Simulation summary

| Compound | Case | Functional | Remark | Molecular adsorption energy (negative if bound) [eV] |
|---|---|---|---|---|
| amorphous SiO2 surface with an OH density of 4.1 nm⁻² | tricarbonyl(trimethylenemethane)ruthenium adsorbed on a full inhibitor layer of pivalic acid (bound by tBuCOOH + OH* → C5H9O2* + H2O; 2.8 per nm²), less one molecule per cell,, in-plane cell area 1.45 nm² | optB88-vdW//r2SCAN+rVV10 | not checked against measurements; one patch of a glass that a learned potential made; the slab has a lower form | -0.96 |